Computed values

compound  symmetry  case  functional  remark  result
Cu2CdGeTe2Se2  No. 42  In-for-Cd substitution, Δμ at the growth limit of lowest defect ΔHf  r²SCAN+rVV10 with HSE06 band edges  -  formation energy with the Fermi level at midgap 0.33 eV
InBrF  No. 12  -  r²SCAN+rVV10  -  calculated min. direct gap 2.89 eV
ThCr2Si2-type SrCo2Si2  -  dilute B-for-Si substitution  r²SCAN  -  dissolution enthalpy under solute-saturated conditions 0.37 eV; change in volume on solute incorporation -5.0 Å³ per solute atom
Sr2NdSbO6  P21/c  (001) surface, ending in O over 2 Sr, from the bulk band edges  HSE  4f levels left out  ionization potential 5.30 eV
KAgO  No. 139  Ag interstitial  r²SCAN with HSE06 band edges  -  E(1+/0) - E_VBM 1.02 eV; E_CBM - E(1+/0) 1.91 eV; E(0/1-) - E_VBM 2.11 eV; E_CBM - E(0/1-) 0.83 eV
Sr2YTaO6  No. 14  N-for-O substitution, 4e site (0.35, 0.23, 0.04)  r²SCAN with HSE06 band edges  further charges may be stable  unpaired-electron count n_unp at a net charge of +3 0.00; unpaired-electron count n_unp at a net charge of +2 1; unpaired-electron count n_unp at a net charge of 0 1; unpaired-electron count n_unp at a net charge of -1 0.00
PdCu4  No. 84  neutral Cu vacancy, copper-rich environment, lattice site 2f at (x, y, z) = (0.5, 0.5, 0.25)  r²SCAN  -  E_f (unrelaxed) 1.16 eV; Δμ_tot 0.0 μ_B
InSiTe3  No. 162  Te vacancy, Δμ at the growth limit of lowest defect ΔHf  r²SCAN+rVV10 with HSE06 band edges  -  formation energy with the Fermi level at midgap 1.45 eV
Sc2Si9B36C  Cm  (110) surface, ending in B over SiB2 and, on the other side, ending in Sc over SiB  r²SCAN  -  average surface energy 2.47 J m-2; isotropic part of the mean tensile surface stress 1.0 N/m
cubic double perovskite Ba2ScTaO6  -  Ba vacancy  r²SCAN with HSE06 band edges  further charges may be stable  zero-phonon line energy E_ZPL for capture of an electron by the defect with charge -1 4.09 eV; lattice relaxation energy for electron capture by the -1 charge state 1.06 eV; average phonon energy ⟨ħω⟩ for electron trapping at a defect of charge -1 52 meV; lower bound on the Huang–Rhys factor S for electron capture in charge state -1 20.3; classical barrier height Eb for radiationless electron capture at defect charge -1 2.15 eV; Eem (radiative e⁻ capture, initial charge -1) 3.02 eV
BaCu2Sb2  I4/mmm  neutral Cu vacancy, site 8g at 0 0.5 0.08, Cu-rich  r²SCAN  -  energy of formation 0.10 eV
loellingite FeAs2  -  (010) surface plane, As-terminated, with Fe beneath, from the bulk band edges  r²SCAN  -  ionization potential 5.54 eV
Zn2Ti3O8  C2/m  (110) surface, ending in O over O and Zn, from the bulk band edges  HSE  -  electron affinity χ 3.73 eV
MgVRhIr  No. 99  (101) surface plane, terminated by half a plane of Mg, with Ir beneath  r²SCAN  -  electron work function 4.21 eV
Y5Ni2Bi  No. 140  (001) surface plane, terminated by half a plane of Bi, with 2 Y beneath  r²SCAN  -  electron work function 3.76 eV
m-ZrO2  -  Ca-for-Zr substitution complexed with an Al-for-Zr substitution  HSE  the host may rearrange around Al_Zr–Ca_Zr(+1); a lower state of Al_Zr–Ca_Zr(+1) may be missing  magnetic moment (q = +1) 2 μ_B